Simulation summary

| crystal | symmetry | system | method | remark | result |
|---|---|---|---|---|---|
| hexagonal As1 Sb3 Zr5 | No. 193 | cell and coordinates from the r²SCAN meta-GGA | PBEsol + Boltzmann transport with a constant mean free path | the same calculation in r2SCAN missed its lab check; a component's sign depends on the scattering that is assumed | low-field Hall coefficient R_0 for H ∥ a at T = 295 K -5.95 ×10⁻¹⁰ m³/C; low-field ordinary Hall coefficient R_H at 295 K for B ∥ c 2.65 ×10⁻¹⁰ m³/C; orientation-averaged normal Hall coefficient at 295 K (low field, negative for n-type conduction) -3.08 ×10⁻¹⁰ m³/C |
| TiPdGe | P-62m | r2SCAN structure | r2SCAN + Boltzmann transport with a constant mean free path | this method missed its lab check; the mean Hall coefficient's sign depends on the scattering that is assumed; the bands' parts of the mean Hall coefficient nearly cancel, so unequal scattering could change even its sign | low-field Hall coefficient R_0 for H ∥ a at T = 295 K -4.51 ×10⁻¹⁰ m³/C; low-field ordinary Hall coefficient R_H at 295 K for B ∥ c 1.42 ×10⁻¹⁰ m³/C; orientation-averaged normal Hall coefficient at 295 K (low field, negative for n-type conduction) -2.54 ×10⁻¹⁰ m³/C |
| Chevrel-phase Mo3S4 | - | cell and coordinates from the r²SCAN meta-GGA | PBEsol + Boltzmann transport with a constant relaxation time | the same calculation in r2SCAN missed its lab check on Hall coefficients for a constant mean free path; the mean Hall coefficient's sign depends on the scattering that is assumed | low-field Hall coefficient R_0 for H ∥ a at T = 295 K -3.27 ×10⁻¹⁰ m³/C; low-field ordinary Hall coefficient R_H at 295 K for B ∥ c 8.93 ×10⁻¹⁰ m³/C; orientation-averaged normal Hall coefficient at 295 K (low field, negative for n-type conduction) 0.799 ×10⁻¹⁰ m³/C |
| HfReSi | P-62m | r2SCAN structure | LAK + Boltzmann transport with a constant relaxation time | the same calculation in r2SCAN missed its lab check on Hall coefficients for a constant mean free path; so anisotropic that a polycrystal's value can lie far from the mean | low-field Hall coefficient R_0 for H ∥ a at T = 295 K 8.84 ×10⁻¹⁰ m³/C; low-field ordinary Hall coefficient R_H at 295 K for B ∥ c 20.2 ×10⁻¹⁰ m³/C; orientation-averaged normal Hall coefficient at 295 K (low field, negative for n-type conduction) 12.6 ×10⁻¹⁰ m³/C |
| tetragonal Au1 Hf2 | No. 139 | - | r2SCAN + Boltzmann transport with electron-phonon scattering | this method missed its lab check on Hall coefficients for a constant mean free path | low-field Hall coefficient R_0 for H ∥ a at T = 295 K 15.9 ×10⁻¹⁰ m³/C; low-field ordinary Hall coefficient R_H at 295 K for B ∥ c 2.40 ×10⁻¹⁰ m³/C; orientation-averaged normal Hall coefficient at 295 K (low field, negative for n-type conduction) 11.4 ×10⁻¹⁰ m³/C; phonon-limited μ_H at 295 K (from directional averages) 54 cm²/(V s) |
| α-V3S | - | cell and coordinates from the r²SCAN meta-GGA | PBEsol + Boltzmann transport with a constant mean free path | the same calculation in r2SCAN missed its lab check | low-field Hall coefficient R_0 for H ∥ a at T = 295 K 0.782 ×10⁻¹⁰ m³/C; low-field ordinary Hall coefficient R_H at 295 K for B ∥ c -6.37 ×10⁻¹⁰ m³/C; orientation-averaged normal Hall coefficient at 295 K (low field, negative for n-type conduction) -1.60 ×10⁻¹⁰ m³/C |
| orthorhombic Pd2 Zn1 | No. 62 | r2SCAN-relaxed structure, b < a < c | r2SCAN + SOC + Boltzmann transport with a constant mean free path | the same calculation in r2SCAN missed its lab check | low-field Hall coefficient R_0 for H ∥ a at T = 295 K -4.76 ×10⁻¹⁰ m³/C; ordinary R_H at 295 K (H ∥ b, low-field limit, negative if electron-like) -1.97 ×10⁻¹⁰ m³/C; low-field ordinary Hall coefficient R_H at 295 K for B ∥ c 1.12 ×10⁻¹⁰ m³/C; orientation-averaged normal Hall coefficient at 295 K (low field, negative for n-type conduction) -1.87 ×10⁻¹⁰ m³/C |
| AuCu3-type LaTl3 | - | cell and coordinates from the r²SCAN meta-GGA | LAK + Boltzmann transport with a constant mean free path | the same calculation in r2SCAN missed its lab check; the mean Hall coefficient's sign depends on the scattering that is assumed | low-field ordinary Hall constant at 295 K (positive if hole-like) 1.27 ×10⁻¹⁰ m³/C |
| cubic Li2 Pt1 Sb1 | No. 216 | cell and coordinates from the r²SCAN meta-GGA | r2SCAN + SOC + Boltzmann transport with a constant relaxation time | the same calculation in r2SCAN missed its lab check on Hall coefficients for a constant mean free path | low-field ordinary Hall constant at 295 K (positive if hole-like) 2.54 ×10⁻¹⁰ m³/C |
| monoclinic O6 Re2 Sb1 | No. 15 | r2SCAN-relaxed structure, b < c < a | r2SCAN + Boltzmann transport with a constant relaxation time | this method missed its lab check on Hall coefficients for a constant mean free path; so anisotropic that a polycrystal's value can lie far from the mean; numerically unsure, as it hardly conducts in one direction | orientation-averaged normal Hall coefficient at 295 K (low field, negative for n-type conduction) -5.68 ×10⁻¹⁰ m³/C |
| beta-PdBi | - | r2SCAN-relaxed structure, b < a < c | r2SCAN + SOC + Boltzmann transport with a constant mean free path | the same calculation in r2SCAN missed its lab check | low-field Hall coefficient R_0 for H ∥ a at T = 295 K 1.33 ×10⁻¹⁰ m³/C; ordinary R_H at 295 K (H ∥ b, low-field limit, negative if electron-like) 1.45 ×10⁻¹⁰ m³/C; low-field ordinary Hall coefficient R_H at 295 K for B ∥ c 2.65 ×10⁻¹⁰ m³/C; orientation-averaged normal Hall coefficient at 295 K (low field, negative for n-type conduction) 1.81 ×10⁻¹⁰ m³/C |
| hexagonal Nb3 Te4 | No. 176 | cell and coordinates from the r²SCAN meta-GGA | HSE06 + Boltzmann transport with a constant mean free path | the same calculation in r2SCAN missed its lab check; without dispersion, so weakly bound layers or chains may lie too far apart; a component's sign depends on the scattering that is assumed; so anisotropic that a polycrystal's value can lie far from the mean; numerically unsure, as it hardly conducts in one direction | low-field Hall coefficient R_0 for H ∥ a at T = 295 K 9.74 ×10⁻¹⁰ m³/C; low-field ordinary Hall coefficient R_H at 295 K for B ∥ c -233 ×10⁻¹⁰ m³/C; orientation-averaged normal Hall coefficient at 295 K (low field, negative for n-type conduction) -71.2 ×10⁻¹⁰ m³/C |
| cubic Ga12 Lu4 Pd1 | No. 229 | cell and coordinates from the r²SCAN meta-GGA | r2SCAN + SOC + Boltzmann transport with a constant relaxation time | the same calculation in r2SCAN missed its lab check on Hall coefficients for a constant mean free path | low-field ordinary Hall constant at 295 K (positive if hole-like) -0.474 ×10⁻¹⁰ m³/C |
| rock salt SnAs | No. 225 | cell and coordinates from the r²SCAN meta-GGA | LAK + Boltzmann transport with a constant mean free path | the same calculation in r2SCAN missed its lab check | low-field ordinary Hall constant at 295 K (positive if hole-like) -2.62 ×10⁻¹⁰ m³/C |
| orthorhombic Ge4 Hf3 Ni4 | No. 71 | r2SCAN-optimized geometry with lattice parameters a < b < c | LAK + Boltzmann transport with a constant mean free path | the same calculation in r2SCAN missed its lab check; so anisotropic that a polycrystal's value can lie far from the mean | low-field Hall coefficient R_0 for H ∥ a at T = 295 K 7.18 ×10⁻¹⁰ m³/C; ordinary R_H at 295 K (H ∥ b, low-field limit, negative if electron-like) -13.6 ×10⁻¹⁰ m³/C; low-field ordinary Hall coefficient R_H at 295 K for B ∥ c 34.1 ×10⁻¹⁰ m³/C; orientation-averaged normal Hall coefficient at 295 K (low field, negative for n-type conduction) 9.22 ×10⁻¹⁰ m³/C |
| tetragonal Cd1 Ti2 | No. 139 | cell and coordinates from the r²SCAN meta-GGA | PBEsol + Boltzmann transport with a constant mean free path | the same calculation in r2SCAN missed its lab check; a component's sign depends on the scattering that is assumed | low-field Hall coefficient R_0 for H ∥ a at T = 295 K 7.22 ×10⁻¹⁰ m³/C; low-field ordinary Hall coefficient R_H at 295 K for B ∥ c -6.28 ×10⁻¹⁰ m³/C; orientation-averaged normal Hall coefficient at 295 K (low field, negative for n-type conduction) 2.72 ×10⁻¹⁰ m³/C |
| tetragonal Ca2 Li2 O10 Ta3 | No. 139 | cell and coordinates from the r²SCAN meta-GGA | PBEsol + Boltzmann transport with a constant relaxation time | the same calculation in r2SCAN missed its lab check on Hall coefficients for a constant mean free path; so anisotropic that a polycrystal's value can lie far from the mean; numerically unsure, as it hardly conducts in one direction | low-field Hall coefficient R_0 for H ∥ a at T = 295 K -3.58 ×10⁻¹⁰ m³/C; low-field ordinary Hall coefficient R_H at 295 K for B ∥ c -14.5 ×10⁻¹⁰ m³/C; orientation-averaged normal Hall coefficient at 295 K (low field, negative for n-type conduction) -7.23 ×10⁻¹⁰ m³/C |
| La2Ni2In | Pbam | r2SCAN structure, axes c < a < b | PBEsol + Boltzmann transport with a constant relaxation time | the same calculation in r2SCAN missed its lab check on Hall coefficients for a constant mean free path; so anisotropic that a polycrystal's value can lie far from the mean | low-field Hall coefficient R_0 for H ∥ a at T = 295 K 0.680 ×10⁻¹⁰ m³/C; ordinary R_H at 295 K (H ∥ b, low-field limit, negative if electron-like) -1.50 ×10⁻¹⁰ m³/C; low-field ordinary Hall coefficient R_H at 295 K for B ∥ c -12.7 ×10⁻¹⁰ m³/C; orientation-averaged normal Hall coefficient at 295 K (low field, negative for n-type conduction) -4.51 ×10⁻¹⁰ m³/C |
| orthorhombic B6 C3 Nb7 | No. 65 | r²SCAN geometry, a < c < b setting | LAK + Boltzmann transport with a constant mean free path | the same calculation in r2SCAN missed its lab check; so anisotropic that a polycrystal's value can lie far from the mean | low-field Hall coefficient R_0 for H ∥ a at T = 295 K -5.45 ×10⁻¹⁰ m³/C; ordinary R_H at 295 K (H ∥ b, low-field limit, negative if electron-like) -9.51 ×10⁻¹⁰ m³/C; low-field ordinary Hall coefficient R_H at 295 K for B ∥ c -3.12 ×10⁻¹⁰ m³/C; orientation-averaged normal Hall coefficient at 295 K (low field, negative for n-type conduction) -6.03 ×10⁻¹⁰ m³/C |
| orthorhombic Au7 Rb3 | No. 65 | r²SCAN geometry, a < c < b setting | LAK + Boltzmann transport with a constant mean free path | the same calculation in r2SCAN missed its lab check; a component's sign depends on the scattering that is assumed; so anisotropic that a polycrystal's value can lie far from the mean | low-field Hall coefficient R_0 for H ∥ a at T = 295 K 3.73 ×10⁻¹⁰ m³/C; ordinary R_H at 295 K (H ∥ b, low-field limit, negative if electron-like) -2.80 ×10⁻¹⁰ m³/C; low-field ordinary Hall coefficient R_H at 295 K for B ∥ c 2.36 ×10⁻¹⁰ m³/C; orientation-averaged normal Hall coefficient at 295 K (low field, negative for n-type conduction) 1.10 ×10⁻¹⁰ m³/C |
| tetragonal Hf9 Ni11 | No. 87 | cell and coordinates from the r²SCAN meta-GGA | r2SCAN + SOC + Boltzmann transport with a constant relaxation time | the same calculation in r2SCAN missed its lab check on Hall coefficients for a constant mean free path | low-field Hall coefficient R_0 for H ∥ a at T = 295 K 2.67 ×10⁻¹⁰ m³/C; low-field ordinary Hall coefficient R_H at 295 K for B ∥ c 8.55 ×10⁻¹⁰ m³/C; orientation-averaged normal Hall coefficient at 295 K (low field, negative for n-type conduction) 4.63 ×10⁻¹⁰ m³/C |
| LaAuSn | P63mc | r2SCAN structure | PBEsol + Boltzmann transport with a constant mean free path | the same calculation in r2SCAN missed its lab check; its Fermi surface is small, so slight doping could change this greatly | low-field Hall coefficient R_0 for H ∥ a at T = 295 K -31.5 ×10⁻¹⁰ m³/C; low-field ordinary Hall coefficient R_H at 295 K for B ∥ c 134 ×10⁻¹⁰ m³/C; orientation-averaged normal Hall coefficient at 295 K (low field, negative for n-type conduction) 23.6 ×10⁻¹⁰ m³/C |
| LiCaSn | P-6m2 | r2SCAN structure | LAK + Boltzmann transport with a constant mean free path | the same calculation in r2SCAN missed its lab check | low-field Hall coefficient R_0 for H ∥ a at T = 295 K 15.1 ×10⁻¹⁰ m³/C; low-field ordinary Hall coefficient R_H at 295 K for B ∥ c 14.8 ×10⁻¹⁰ m³/C; orientation-averaged normal Hall coefficient at 295 K (low field, negative for n-type conduction) 15.0 ×10⁻¹⁰ m³/C |
| orthorhombic Cu1 Ni2 Ti1 | No. 59 | r²SCAN geometry, a < c < b setting | PBEsol + Boltzmann transport with a constant relaxation time | the same calculation in r2SCAN missed its lab check on Hall coefficients for a constant mean free path; so anisotropic that a polycrystal's value can lie far from the mean | low-field Hall coefficient R_0 for H ∥ a at T = 295 K 3.87 ×10⁻¹⁰ m³/C; ordinary R_H at 295 K (H ∥ b, low-field limit, negative if electron-like) -0.193 ×10⁻¹⁰ m³/C; low-field ordinary Hall coefficient R_H at 295 K for B ∥ c 0.701 ×10⁻¹⁰ m³/C; orientation-averaged normal Hall coefficient at 295 K (low field, negative for n-type conduction) 1.46 ×10⁻¹⁰ m³/C |